Calculated properties

At the DFT-r2SCAN level, the (102) face of Cu3InTe4 [No. 121] (remark: on (102), nearest to Te) shows a dissociative adsorption barrier of gas-phase H2 (r2SCAN) of 0.83 eV, an ETS for H2 dissociation in r2SCAN of 0.83 eV and a dissociative chemisorption energy of H2 with fragments on neighbouring sites at the r²SCAN level of 0.53 eV.
According to DFT-r2SCAN, the (0001) face of π-phase Mg3FeAl9Si5 (remark: on the Mg3Si side of (0001), next to Mg and Si) has a dissociative adsorption barrier of gas-phase H2 (r2SCAN) of 0.599 eV and an ETS for H2 dissociation in r2SCAN of 0.60 eV.
At the DFT-r2SCAN level, the (10-14) face of La2SnAs [No. 166] (remark: on (10−14)) shows a dissociative adsorption barrier of gas-phase H2 (r2SCAN) of 0 eV.
According to the study of a molecule's splitting in DFT (r2SCAN, on a path from the gas that only a learned potential relaxed), the (001) surface of Sc2CoZn [P4/mmm] (remark: on the Sc side of (001)) has a dissociative adsorption barrier of gas-phase H2 (r2SCAN) of 0 eV.
At the DFT-r2SCAN level, the (001) face of Eu2CoAl4Si2 [No. 139] (remark: on (001), next to Eu and Si) shows a dissociative adsorption barrier of gas-phase H2 (r2SCAN) of 0.581 eV, a dissociative chemisorption energy of H2 with fragments on neighbouring sites at the r²SCAN level of 0.35 eV and an ETS for H2 dissociation in r2SCAN of 0.58 eV.
At the DFT-r2SCAN level, the (100) surface of rock-salt HfN [Fm-3m] (remark: on (100), next to Hf) shows a dissociative adsorption barrier of gas-phase H2 (r2SCAN) of 0.129 eV, an Ea(H2* dissociation, r2SCAN) of 0.27 eV, an ETS for H2 dissociation in r2SCAN of 0.13 eV and a dissociative chemisorption energy of H2 with fragments on neighbouring sites at the r²SCAN level of -0.82 eV.
According to DFT-r2SCAN, the (102) face of K2(N3)Br [No. 127] (remark: on (102), nearest to N) has a dissociative adsorption barrier of gas-phase H2 (r2SCAN) of 1.686 eV, an Ea(H2* dissociation, r2SCAN) of 1.76 eV and an ETS for H2 dissociation in r2SCAN of 1.69 eV.